Calculated properties

Crystal; Space group; Functional; Result
C₂₈H₃₆N₁₂; P1̄, No. 2; r²SCAN+rVV10; "2p orbital population per C atom (occupied states) 2.7; band center ε_2p − E_VBM of occupied C states -5.57 eV; 1s orbital population per H atom (occupied states) 0.7; band center ε_1s − E_VBM of occupied H states -5.84 eV; 2p orbital population per N atom (occupied states) 3.3; band center ε_2p − E_VBM of occupied N states -4.07 eV"
C6H6N2O2S; P21/c; r²SCAN+rVV10; E_f -0.25 eV atom⁻¹
Ta₂FeCa₂O₈; C2/c, No. 15; r²SCAN+U; "Pugh's ratio B/G 2.51; longitudinal acoustic velocity 5.09 km s⁻¹; transverse sound velocity 2.59 km s⁻¹; average elastic wave velocity vm 2.91 km s⁻¹; Debye temperature 373 K; glass limit of κ_lat 1.1 W/(m K)"
Hf₂Sc₃N₄; C2/m, No. 12; r²SCAN; "average QTAIM atomic volume of Sc 9.4 Å^3; average QTAIM atomic volume of Hf 16.6 Å^3; average QTAIM atomic volume of N 13.5 Å^3"
Rb4TlLa3O8; R-3m; r²SCAN; "electron DOS effective mass 0.41 mₑ; conduction band effective density of states Nc at 300 K 6.6e+18 per cm³; E_CB2 − E_CB1 2.27 eV; hole effective mass 2.5 mₑ; effective hole mass for density of states calculations 4.1 mₑ; valence-band effective DOS at 300 K 2.1e+20 per cm³"
Ni₄Cu₃YO₁₂; Im3̄, No. 204; r²SCAN+U; atomic volume 9.3 Å^3/atom
FeMn₃Ta₄; Pmmm, No. 47; r²SCAN; atomic volume 14.2 Å^3/atom
AlAsS4; P-42c; r²SCAN with spin–orbit coupling; "valence-band spin splitting Δv 0.00 meV; conduction-band spin splitting 0.00 meV"
VTa₂Sb; Ama2, No. 40; r²SCAN; "Sb NQCC (absolute value) 32.9 MHz; position of the highest-frequency peak in the antimony NQR spectrum 8.95 MHz"
CoAsTe; P2₁/c, No. 14; r²SCAN; theoretical E_gap with SO coupling 0.00 eV
UAcS₄; C2/c, No. 15; r²SCAN+rVV10; "energy above hull (E_hull) 122 meV/atom; cohesive energy (E_coh) 5.60 eV atom⁻¹; mass per unit volume 6.23 g/cc; E_form (SOC) -1.918 eV atom⁻¹"
Pd₅NbMg₄; P4/mmm, No. 123; r²SCAN; atomic volume 15.7 Å^3/atom
Al₅Mn; I4/mcm, No. 140; r²SCAN; "Vzz(Mn) 0.40 ×10²¹ V/m²; asymmetry parameter η of the Mn EFG tensor 0.00; Mn NQCC (absolute value) 3.16 MHz; position of the highest-frequency peak in the manganese NQR spectrum 0.949 MHz"
Ce₃NaRb₃Se₈; R3̄m, No. 166; r²SCAN+rVV10; "Na NQCC (absolute value) 0.822 MHz; position of the highest-frequency peak in the sodium NQR spectrum 0.411 MHz; Vzz(Ce) 10.3 ×10²¹ V/m²; asymmetry parameter η of the Ce EFG tensor 0.23"
Ti₃MgCe₄O₁₂; P1̄, No. 2; r²SCAN+U; E_f -3.58 eV atom⁻¹
OsCsH₂Br₈; P1̄, No. 2; r²SCAN+rVV10; effective mass of electrons 4.10 mₑ
nickel gallate (NiGa₂O₄); Imma, No. 74; r²SCAN+U; "elastic constant C44 48.4 GPa; elastic constant C55 107 GPa; elastic constant C66 47.5 GPa"
Ni₄ZrHf₂P₄; Pm, No. 6; r²SCAN; "lightness in the CIE L*a*b* color space 75; colour parameter a* -1; CIELAB b* (+ yellow, − blue) 3; CIE 1976 a,b chroma 3"
NbCoB4; P6/mmm; r²SCAN; DOS at the Fermi level 0.22 per eV per atom
barium copper sulfur fluoride (BaCuSF); P4/nmm, No. 129; r²SCAN; "Vzz(Ba) -3.49 ×10²¹ V/m²; asymmetry parameter η of the Ba EFG tensor 0.00; Ba NQCC (absolute value) 19.9 MHz; position of the highest-frequency peak in the barium NQR spectrum 9.94 MHz; Vzz(Cu) 1.57 ×10²¹ V/m²; asymmetry parameter η of the Cu EFG tensor 0.00"
La2AgBi4; P-4m2; r²SCAN+rVV10; worst-axis resistivity scaling figure of merit ρ0 × λ 58.4 ×10⁻¹⁶ Ω m²
theta-Ga₂Cu; -; r²SCAN; K0 96 GPa
ZrZn2In; P4/mmm; r²SCAN; "interband contribution to ε2 at 0.5 eV 19; interband contribution to ε2 at 0.75 eV 20; interband contribution to ε2 at 1 eV 20; interband contribution to ε2 at 1.25 eV 19; interband contribution to ε2 at 1.5 eV 15; interband contribution to ε2 at 2 eV 14"
ordered In₀.₅Al₀.₅N; I4̄2d, No. 122; r²SCAN; "Vzz(In) 5.00 ×10²¹ V/m²; asymmetry parameter η of the In EFG tensor 0.00; In NQCC (absolute value) 93.3 MHz; position of the highest-frequency peak in the indium NQR spectrum 15.6 MHz; Vzz(Al) -0.60 ×10²¹ V/m²; asymmetry parameter η of the Al EFG tensor 0.00"